DFT results

Calculations on monoclinic NbMo2S5Se [Cm] with r2SCAN+D3(BJ) yield a formation enthalpy of -1.08 eV atom⁻¹.
With SevenNet-l3i5 (machine-learned potential), we obtain for tetragonal Pd8CuAuIn6 [I4/mmm] a formation enthalpy of -0.45 eV atom⁻¹.
With DFT-HSE06, we obtain for SrCaAg [I4mm] (remark: doubtful: it includes the strain energy of another functional's geometry) a formation enthalpy of -0.15 eV atom⁻¹.
Calculations on Sb4SeTe5 [P2/m] with rev-vdW-DF2 yield a formation enthalpy of -0.16 eV atom⁻¹.
Calculations on tetragonal V3Ru4Ni [I4/mmm] with BEEF-vdW (remark: doubtful: it includes the strain energy of another functional's geometry) yield a formation enthalpy of -0.20 eV atom⁻¹.
With DFT-PBEsol, we obtain for Gd2Pd6In [P-3m1] a formation enthalpy of -0.71 eV atom⁻¹.
With PET-OMat-S (machine-learned potential), we obtain for monoclinic Sc5MoN6 [C2/m] a formation enthalpy of -1.72 eV atom⁻¹.
Calculations on tetragonal TiNbSb [I4mm] with PET-MAD-S 1.6 (machine-learned potential) yield a formation enthalpy of -0.34 eV atom⁻¹.